Formula, Case, Functional, Einstein frequency along the stiffest axis (all other atoms fixed) [1/cm]
low quartz (silicon(IV) oxide), "defect pair of a native O interstitial and an As-on-Si substitution, charge 0, C1 symmetry, atom: the defect's O, with 1 As and 3 O as neighbours", RPBE at r2SCAN's lattice, 696